PBEsol predicts that CeLaAl₂Si₂(010) [Imm2] (4.3 Å thick film) has a N(E) within ~0.2 eV of EF of 1.627 states/eV per atom, a spin polarisation near the Fermi level of 59.17 % and a maximum site-projected spin moment of 0.896 μB.

PBEsol+U predicts that ZnSn₂O₅(001) [Cmcm] (15.6 Å thick film) has a computed Eg (direct) of 0.805 eV.

PBE+D3(BJ) predicts that a two-dimensional crystal of Janus SnSSe [P3m1] (2 monolayers) has a reciprocal of the direction-averaged inverse hole effective mass of 0.412 m_e.

PBEsol gives orthorhombic Cd₂SnO₄(010) (5.0 Å thick film) a surface energy γ of 0.9 J/m².

PBEsol predicts that Ga₂Al₂SiO₈(001) [C2/m] (7.5 Å thick film) has an average nearest-neighbor distance ⟨dNN⟩ of 1.795 Å, a slab thickness between the outermost nuclei of 6.761 Å and a shortest interatomic distance d_min of 1.748 Å.

LDA gives InAl3As2Sb2 [Pmm2] a computed band gap Eg of 0.5 eV.

PBE predicts that Ga₄AlP₅ [Imm2] has a computed band gap Eg of 1.6 eV.

PBEsol gives a (110)-oriented film of LiAg (thickness ≈ 11 Å, Gd substituted for the outermost Li) (remark: doubtful) a N(E) within ~0.2 eV of EF of 0.840 states/eV per atom and a spin polarisation near the Fermi level of -27.42 %.

PBEsol predicts that a neutral Ag antisite on the Na site in NaAgO [I4/mmm] (36-site supercell) has a mean radial shift ⟨Δr⟩ of the defect's first neighbours (negative if inward) of -0.028 Å and a greatest distance moved by any host atom of 0.112 Å.

r2SCAN gives MgZn₃O₄ [Pm3̄m] an enthalpy of mixing ΔH_mix from the Fm3̄m end members ZnO and MgO of -2.711 meV/atom.

PBEsol predicts that Zr on the Sc site (site 2 of 2) in LaSc₂BiO₆ [R3] (dopant: Zr, 25%) has a total spin magnetic moment of the cell of 0.967 μB and a maximum site-projected spin moment of 0.339 μB.

r2SCAN gives ThCr2Si2-type LaCo₂P₂(101) [I4/mmm] (7.1 Å thick film) (remark: doubtful: it includes the strain energy of another functional's geometry) a surface energy γ of 1.4 J/m².